Computed values

Ga for Si in plane 3 (site 1, with 2 Ge and 2 Si as neighbours) at a contact of amorphous Ti0.50(Si,Ge)0.50 on Si0.5Ge0.5, wide sample 1
functional: HSE06 (VASP, unrelaxed)
segregation energy E_seg from the bulk: -0.306 eV
ΔΦ_Bn: 0.326 eV

C2F4 leaving H2FSi-CF2CF3
functional: MP2 (Psi4)
activation energy: 2.060 eV
ΔE: -0.012 eV

oxygen adlayer on a Pd(111) slab strained by -4.8%
functional: BEEF-vdW (Quantum ESPRESSO, free layers: 2, k points: 12, layers: 6)
O chemisorption energy at 1/4 ML: -0.813 eV
adsorption-induced work-function shift ΔΦ at θ = 1/4 ML: 0.68 eV

O adsorbed on monolayer Cu on Ni/Co(0001) under +1.5% strain
functional: PET-MAD (a learned potential)
O chemisorption energy at 1/4 ML: -2.41 eV
incremental adsorption energy of O from 1/4 to 1/2 ML coverage: -0.96 eV
differential E_ad of O (θ from 1/2 to 1 ML): 0.743 eV
perpendicular stretch frequency ν_⊥ of O adatoms at 1/4 ML: 503 cm-1

Mo Σ3(111) GB, configuration 2, with a tight-site vacancy
functional: PET-MAD (a learned potential)
energy of segregation per defect: -3.19 eV
grain boundary energy: 1.90 J/m^2
volume expansion per unit boundary area: 0.213 Å

Al_Si in the film at the a-Ti0.62Si0.38/Si interface (sample 1, site 5, neighbors: 6 Ti, 2 Si)
functional: r2SCAN
ΔV (doped − undoped): 7.44 Å3
residual ΔE after dopant removal: 0.00022 eV
abs(ΔV) remaining after removal of the dopant: 0.079 Å3

one cesium atom moving along the Al-O-Si⁴⁺ linkage (one Si⁴⁺ replaced by Al) in the amorphous SiO2 network (model A, across 1, 119° Si-O-Si angle)
functional: HSE06
formation energy (reference: atom in c-Si): -11.3 eV
final-state energy relative to the initial state of the hop: -0.168 eV

O2 on Co(0001) in the presence of 1/2 ML of O adatoms
functional: PET-MAD (a learned potential)
O2 dissociation barrier: 0.00 eV
adsorption energy of dissociatively adsorbed O2: -4.82 eV

O on Nb(110)
functional: PET-MAD (a learned potential)
O chemisorption energy at 1/4 ML: -5.80 eV
incremental adsorption energy of O from 1/4 to 1/2 ML coverage: -5.65 eV
differential E_ad of O (θ from 1/2 to 1 ML): -5.14 eV
perpendicular stretch frequency ν_⊥ of O adatoms at 1/4 ML: 482 cm-1

a-Ti0.50Si0.50/Si (contact sample 10, dopant: Ga_Si, plane 2, site 1, NN: 4 Si)
functional: r²SCAN (VASP, relaxed)
segregation energy E_seg from the bulk: -0.581 eV
ΔΦ_Bn: 0.322 eV
ΔV (doped − undoped): 1.15 Å3

S-decorated Ru (10-11) grain boundary (interstitial site 1 + tight substitutional site)
functional: LDA (SIESTA, unrelaxed, minimal basis)
area-specific resistance (ASR): 0.6019 fΩ m²

Σ7 (123) boundary in tungsten with boron occupying interstitial position 1
functional: PET-MAD (a learned potential)
energy of segregation per defect: -3.11 eV
grain boundary energy: -0.366 J/m^2
volume expansion per unit boundary area: 0.479 Å

Si hop via Si0–Si2+–O at the (001) Si/SiO2 interface (model B, strain ε = +1.4%, entry 46, d_Si–Si = 2.34 Å, θ_Si–O–Si = 150°)
functional: HSE06 (CP2K, on relaxed structures)
formation energy (reference: atom in c-Si): 4.47 eV
final-state energy relative to the initial state of the hop: -0.848 eV

Sb_Ge at film site 5 of the a-Ti0.50(Si,Ge)0.50/Si0.5Ge0.5 contact (wide sample 9, neighbors: 2 Ti, 2 Ge, 2 Si)
functional: r²SCAN (VASP, relaxed)
segregation energy E_seg from the bulk: -1.10 eV
ΔΦ_Bn: -0.0327 eV
ΔV (doped − undoped): 5.48 Å3

arsenic diffusion via Si⁰–Si²⁺–O at the +1.5% strained Si(110)/SiO2 interface (model A, entry 40, d(Si–Si) = 2.33 Å, ∠Si–O–Si = 145°) for charge q = +1
functional: HSE06 (CP2K, on a learned potential's structure)
final-state energy relative to the initial state of the hop: 1.56 eV
diffusion barrier: 2.22 eV

Pb migration along the O–Sn–O path (Sn replacing Si⁴⁺) at the Si(001)/SiO2 interface under +4.2% strain (model A, around site 1, Si–O–Si angles of 118° and 132°)
functional: PET-MAD (a learned potential)
formation energy (reference: atom in c-Si): -1.39 eV
final-state energy relative to the initial state of the hop: 0.810 eV

indium incorporated interstitially in an amorphous Ti0.50Si0.50 film contacting Si (site 2 of sample 10, with 2 titanium and 7 silicon neighbors)
functional: a tunnelling model on r²SCAN (VASP, relaxed, spin orbit: False)
base-10 logarithm of the contact resistivity in Ω·cm²: -8.57

gallium interstitial at site 1, 4-fold coordinated by Ge, in an amorphous Ti0.50Ge0.50 contact layer on germanium (sample 4)
functional: HSE06 + SOC
segregation energy E_seg from the bulk: 0.206 eV
ΔΦ_Bn: -0.184 eV

Ge hopping along O-Zn(for Si⁴⁺)-O at a Si(111)/SiO2 interface, model A (around 8: Si-O-Si 131° and 117°) at +1.5% strain
functional: PET-MAD (a learned potential)
formation energy (reference: atom in c-Si): -0.447 eV
diffusion barrier: 0.511 eV

O adsorbed on monolayer Os on Ru(0001) under +1.2% strain
functional: BEEF-vdW (VASP, free layers: 2, layers: 4)
O chemisorption energy at 1/4 ML: -2.61 eV
incremental adsorption energy of O from 1/4 to 1/2 ML coverage: -2.08 eV
adsorption-induced work-function shift ΔΦ at θ = 1/4 ML: 0.05 eV
perpendicular stretch frequency ν_⊥ of O adatoms at 1/4 ML: 493 cm-1

a-Co0.50Si0.50/Si (contact sample 2, dopant: Se_Si, plane 2, site 1, NN: 4 Si)
functional: HSE06 + SOC
segregation energy E_seg from the bulk: -1.68 eV
ΔΦ_Bn: -0.796 eV

P for Si in plane 2 (site 4, with 4 Si as neighbours) at a contact of amorphous Pt0.50Si0.50 on Si, sample 2
functional: a tunnelling model on HSE06 (our DFT code, unrelaxed)
base-10 logarithm of the contact resistivity in Ω·cm²: -9.16

(10-13) GB in Ru interstitially doped with O at positions 1 and 3
functional: PET-MAD (a learned potential)
energy of segregation per defect: -1.48 eV
grain boundary energy: -1.51 J/m^2
volume expansion per unit boundary area: 0.900 Å

O hopping along Si³⁺-S(for O)-Ge(for Si⁴⁺) at a Si(001)/SiO2 interface, model A (across 2: Si-O-Si 124°) at -3.0% strain
functional: PET-MAD (a learned potential)
formation energy (reference: atom in c-Si): 1.88 eV
diffusion barrier: 1.49 eV